Formula, System, Method, Remark, Result
"Ir growth on Ir(111) by thermal ALD, half-cycle A: IrH(CO)4, half-cycle B: H2", "doses: 10 Pa for 2 s then 100 Pa for 10 s, with 5 s purges", a mean-field microkinetic model on r²SCAN+rVV10//rev-vdW-DF2 (worse than guessing on published processes), "this model missed its lab check; the model has no sink for the precursor's carbon, so any that stays limits growth; unlimited, CVD-like growth from an endless supply of gas, with solid C favoured", net Ir deposition per ALD cycle at 200 °C 310 atoms/nm²; net Ir deposition per ALD cycle at 300 °C 34000 atoms/nm²; net Ir deposition per ALD cycle at 400 °C 120000 atoms/nm²
"thermal ALD of IrSi on Si-terminated IrSi(011) (axes b < a < c) from Ir(acac)3, then SiH4, then H2", "doses: 10 Pa for 2 s then 100 Pa for 10 s then 100 Pa for 10 s, with 5 s purges, acac: acetylacetonate", a mean-field microkinetic model on RPBE//rev-vdW-DF2 (worse than guessing on published processes), "this model missed its lab check; growth from the precursor alone may be false; the model has no sink for the precursor's carbon, so any that stays limits growth; no growth of IrSi; that may be false, as this functional puts deposition too far uphill; not yet steady", net Ir deposition per ALD cycle at 100 °C 0.00 atoms/nm²; net Si deposition per ALD cycle at 100 °C 0.0087 atoms/nm²